Simulation summary

gaseous CF3OCHF2, name: difluoromethyl trifluoromethyl ether; binary-encounter-Bethe (BEB) theory on Hartree-Fock orbitals with an ωB97M-V threshold (remark: not checked against measurements); ionization rate constant Kiz for Maxwellian electrons at Te = 2 eV 1.1e-17 m³/s; ionization rate constant Kiz for Maxwellian electrons at Te = 3 eV 2.1e-16 m³/s; ionization rate constant Kiz for Maxwellian electrons at Te = 5 eV 2.8e-15 m³/s; ionization rate constant Kiz for Maxwellian electrons at Te = 10 eV 2.8e-14 m³/s
surface step CoCl* + H* → Co* + HCl* on a CoSi(100) surface terminated by both Co and Si; RPBE//rev-vdW-DF2 (remark: this method puts whole depositions too far uphill); reaction energy with each species adsorbed separately 1.62 eV